Calculated properties

| Compound | Case | Functional | Remark | Shortest bond from adsorbate O to surface Ti [angstrom] |
|---|---|---|---|---|
| RuO4 on clean TiN(100) | molecular adsorbate, areal density 0.86 nm⁻² | vdW-DF2 | partly dissociated, with a bond stretched by over 18% | 1.75 |
| adsorbed SO2 on the clean (001) surface of C54-TiSi2 | molecular adsorbate, areal density 0.64 nm⁻² | optB88-vdW | the thin slab distorts; the surface is metastable, as it has a lower form; at best metastable, as a reacted form is lower in r2SCAN+rVV10 | 2.04 |